At the r2SCAN+rVV10//rev-vdW-DF2 level, the reaction HCl* → Cl* + H* on Si-terminated TaSi2(10-12) precovered with 5.2 Cl per nm² (1.53 nm² cell) (remark: the same calculation in rev-vdW-DF2 missed its lab check on clean surfaces' barriers) shows an activation barrier from the adsorbed reactant of 0.33 eV, a reverse activation barrier from the separately adsorbed products of 1.59 eV and an energy of the transition state less that on the clean surface, both relative to the gas of 0.15 eV.

According to r2SCAN+rVV10 on rev-vdW-DF2 geometries, an ordered monolayer of the carboxylic acid C13H26O2 (R-COOH → RCOO* + ½ H2, R = dodecyl) on bare CoSi2(111), ending in a Si-Co-Si trilayer (5.47 molecules/nm², 2 per cell) (remark: not checked against measurements) has a work function of the uncoated surface of 5.34 eV.

At the r2SCAN+rVV10 with PBEsol's Born charges and ε∞ level, perovskite SrTiO₃ with 4 Sr replaced by Ba in a supercell of 8 formula units (one quasi-random cell, (111) film at 0% biaxial strain, space group Cc, pseudocubic axes a ≤ b ≤ c, single domain at 0 K and fixed strain) (remark: this method missed its lab check; for one orientation of the dopants; seems to include a switch that may be irreversible; the cell is polar, so this may be a frozen ferroelectric's response; omits the quantum motion that keeps real SrTiO3 non-polar) shows a permittivity between fields of ±1 MV/cm (normal to the film) of 393, a polarization induced by 1 MV/cm (normal to the film, in the stiffer sense) of 24.24 μC/cm² and an energy density stored at 1 MV/cm (normal to the film, in the stiffer sense) of 3.48 J/cm³.

According to r2SCAN ΔSCF on r2SCAN+rVV10 geometries, a surface O atom (bonded to Si, and to Si of the adsorbate; accepting an H bond from N; level with the adsorbate-free surface's top heavy atom) beside intact adsorbed Si2Cl6 on β-Si₃N₄(0001) termination carrying 6.0 OH + 6.0 NH per nm² (at a coverage of 0.67/nm²) (remark: its lab check passed, but had no case like this; the surface is metastable, as it has a lower form; partly dissociated, with a bond stretched by over 18%; a bond of the surface opens) has a core-level O 1s binding energy (from the vacuum level of the adsorbate-free surface, calibrated to one measured line) of 537.67 eV.

At the PBEsol level, wurtzite ZnO doped with In (12.5% of cation sites), charge-compensated by cation vacancies (6.25% of cation sites) (stress-free, single Zn₃₉In₆O₄₈ special quasirandom structure, collective polarization reversal through the hexagonal-BN-like intermediate) (remark: not checked against measurements) shows a switching barrier of 64.6 meV per formula unit, an energy of the reversed state relative to the start, with the dopants left in place of 7.4 meV per formula unit and a spontaneous polarization (half the charge switched along c) of 68.0 μC/cm².

At the r²SCAN level, an O atom (bonded to 2 In, 1 Ga and 1 Zn; 3.57 Å from the defect) at an O vacancy with two H 2.1 and 4.1 Å away (charge +2; as one H on metal and a hydroxyl; the missing O was bonded to 1 In and 2 Ga; the metals nearest to the vacant site are Ga at 2.4 Å, In at 2.5 Å, Ga at 2.6 Å, In at 3.2 Å and In at 3.3 Å) in amorphous InGaZnO_x (In/Ga/Zn molar ratio 3/2/1) (remark: not checked against measurements; a learned potential made the glass; without the cell's charged background, about 0.2 eV higher per unit of positive charge; with the core hole its sign may differ) shows an initial-state O 1s binding-energy shift (relative to its element's mean in the defect-free film) of 0.62 eV and an initial-state O 1s binding-energy shift (relative to the same atom without the defect) of 0.23 eV.

According to PBEsol on r2SCAN geometries, Li incorporated on the Ta sublattice in TaN (P6̄2m) (most stable of the symmetry-inequivalent sites) (remark: not checked against measurements; may not be converged with the cell's size) has a solution energy (against bulk Li and bulk Ta) of 0.80 eV.

According to r2SCAN-D4/SMD//B3LYP-D4, H₂O₂ + Si(OSiH₃)₄ → Si(OOH)(OSiH₃)₃ + SiH₃(OH) (in water) (undissociated species, c = 1 mol/L, pure H2O as implicit solvent only) (remark: checked against only a few measurements) has a Gibbs energy of reaction at 25 °C of 30.4 kJ/mol.

According to harmonic transition-state theory on r2SCAN+rVV10//rev-vdW-DF2, the reaction N2H4* → 2 NH2* on Rh(211) precovered with 1.7 (Cp) per nm² (1.78 nm² cell) (remark: the same calculation in rev-vdW-DF2 missed its lab check on clean surfaces' barriers; the search may have missed a lower arrangement of the layer; any barrier to entering the layer is left out; the slab's lower magnetic state isn't used) has a log10 of the reaction probability per collision from the gas (300 °C, if the layer doesn't block it) of 0.0.

At the PBEsol ΔSCF on r2SCAN+rVV10 geometries level, a Hf atom (in C6H17HfN2O; bonded to 2 N and O, and to 2 O of the surface) of the adsorbed product of the step O-Hf(NEtMe)3* + H2O → O-Hf(NEtMe)2(OH)* + HNEtMe (earlier: Hf(NEtMe)4 binds at O-H and loses NEtMe as HNEtMe) on hydroxylated monoclinic ZrO2(-111), with 4.5 bridging OH per nm² (coverage 0.75 per nm²) (remark: not checked against measurements; the product may have lower forms; less sure for a transition metal in a compound) shows a core-level Hf 4f7/2 binding-energy shift (relative to Hf bonded to 4 N in gaseous Hf(NEtMe)4) of 0.18 eV.

At the ωB97M-V//ωB97X-D3(BJ) level, the abstraction RuF₅(g) + CH₃(g) → RuF₄(g) + CH₃F(g) shows a Eckart tunneling factor at the highest transition state (100 °C) of 1, a Eckart tunneling factor at the highest transition state (200 °C) of 1, a Eckart tunneling factor at the highest transition state (300 °C) of 1 and a Eckart tunneling factor at the highest transition state (400 °C) of 1.

According to PBE0-D3(BJ)/SMD//B3LYP-D4 with 12 explicit outer waters, the reaction [Y(C₂HO₄)(H₂O)₆]²⁺ + H₂O = [Y(C₂O₄)(H₂O)₇]⁺ + H⁺ in water (ligand, in any protonation state: oxalate) (remark: the same calculation in ωB97M-V/SMD missed its lab check; the method's mean absolute error on like measurements is 2.2 log units) has a pKa at 25 °C of -0.6.

According to r²SCAN, an H atom (neighbours Ga at 1.64 Å (which has 4 O), Ga at 1.81 Å (4 O); nearest O at 2.35 and 2.36 Å) at an O vacancy with one H 2.6 Å away (charge -1; as H on metal; the missing O was bonded to 4 Ga; the metals nearest to the vacant site are Ga at 1.5 Å, Ga at 1.8 Å, Ga at 2.3 Å, Ga at 2.3 Å and Ga at 3.3 Å) in Ga₂O₃ in the amorphous phase (remark: such values missed their lab check, which had only other elements; a learned potential made the glass; metals trap two of the electrons) has a quadrupole coupling C_Q of ²H of 0.055 MHz and a field-gradient asymmetry η of 0.79.

At the detailed balance with unit sticking on optB88-vdW//rev-vdW-DF2 level, Al(CH3CH(CH2)CH3)2(iPr-amd) adsorbed on Al-terminated NiAl(100) (iPr-amd: N,N'-diisopropylacetamidinate) (remark: the same calculation in rev-vdW-DF2 missed its lab check on binding energies) shows a log10 of the desorption rate constant in s⁻¹ (200 °C) of -1.0, a log10 of the desorption rate constant in s⁻¹ (300 °C) of 3.1 and a log10 of the desorption rate constant in s⁻¹ (400 °C) of 6.0.

According to rev-vdW-DF2//r2SCAN+rVV10, the reaction 1/2 O2(g) → O(surface) on Ge(100)-(2×1), with one H on each dimer atom, after adsorbing 0.8 O per nm² (1.28 nm² cell) (remark: r2SCAN+rVV10 missed its lab check on metals) has a mean reaction energy (from zero up to this coverage) of -2.44 eV.

According to PBEsol, an ordered alloy with Zr on 1 of 16 Ru sites in Ru (P63/mmc) (neutral Ru15Zr cell of symmetry P-6m2, in tension along [0001], other stresses relaxed) has a true tensile stress (at 1% tensile strain) of 5.03 GPa, a true tensile stress (at 2.5% tensile strain) of 12.0 GPa, a true tensile stress (at 5% tensile strain) of 22.1 GPa, a true tensile stress (at 7.5% tensile strain) of 30.2 GPa, a true tensile stress (at 10% tensile strain) of 34.9 GPa and a true tensile stress (at 12.5% tensile strain) of 35.7 GPa.